W (110), bare, tetrakis(ethylmethylamido)hafnium adsorbed on a full inhibitor layer of ethanol (bound by EtOH → C2H5O* + ½ H2; 6.7 per nm²), less one molecule per cell,, 1.48 nm² cell by r2SCAN+rVV10 (remark: the reference layer relaxed to a lower form) → nearest-neighbour distance from the molecule's N to inhibitor H 2.65 angstrom, Hf height of the precursor above the pristine layer's top heavy atom 3.7 angstrom, q_Bader of the adsorbed molecule 0.01 e